Calculated properties

formula; space group; case; theory; remark; result
Ti6CoAg; #139; -; PBEsol; -; "single-crystal elastic constant C33 152.8 GPa; single-crystal elastic constant C44 77.47 GPa; Poisson's ratio νH in the Hill approximation 0.332; polycrystalline P-wave velocity 5.781 km/s; isotropic aggregate VS 2.899 km/s; elastic-constant Debye temperature TD 388.4 K"
Ti2Bi; I4/mmm; at 8 GPa; r²SCAN; -; N(E) within ~0.2 eV of EF 1.034 states/eV per atom
NbCo2; #194; +1.6% (0001) biaxial strain, out-of-plane dimension fixed; HSE06; doubtful: the cells may be in different spin or electronic states, so their differences needn't come from the stated change; magnetization M 1.52 Bohr magnetons per atom
MnGe4S5; #79; spins antiparallel between neighbouring (101) planes; PBEsol; -; magnetization M 0.00 Bohr magnetons per atom
BaFeSeO6; #149; -; WC; -; magnetization M 0.22 Bohr magnetons per atom
Mg3Y3RhAgCu; #174; -; PET-MAD-S 1.6 (machine-learned potential); -; "G_Hill 23.06 GPa; Young's modulus (Voigt–Reuss–Hill average) 61.02 GPa; single-crystal elastic constant C11 80.62 GPa; single-crystal elastic constant C12 36.91 GPa; single-crystal elastic constant C13 52.15 GPa; single-crystal elastic constant C33 75.62 GPa"
CaTiGe2O7; #5; -0.5% equibiaxial strain in (001); r²SCAN; -; V/N 12.4 Å³/atom
TiMnCo6; #123; +1.5% equibiaxial strain in (001); PBEsol; doubtful; lattice strain perpendicular to the (001) planes -0.624 %